First-principles data

Formula  Case  Theory  Remark  Result
the (011) surface of antipolar orthorhombic (Pbca) Hf0.5Zr0.5O2  long axis a, with water at a chemical potential of -1.0 eV from a free molecule's energy at 0 K, lowest termination found  r²SCAN+rVV10  not checked against measurements  surface energy 2.06 J/m²; water coverage 0 H2O per nm²
the (111) surface of non-polar orthorhombic (Pbcn) HfO2  with water at a chemical potential of -1.5 eV from a free molecule's energy at 0 K, lowest termination found  r²SCAN+rVV10  this method missed its lab check  surface energy 1.36 J/m²
(110) surface of α-PbO2-type (Pbcn) TiO2  bare, lowest termination found  r²SCAN+rVV10  not checked against measurements  surface energy 1.41 J/m²
the (011) surface of polar orthorhombic (Pca21) ZrO2  polar axis c, with water at a chemical potential of -1.5 eV from a free molecule's energy at 0 K, lowest termination found, mean of both sides, with H⁺ taken off on the polarization's positive face and H⁺ added on its negative one  r²SCAN+rVV10  this method missed its lab check  surface energy 1.62 J/m²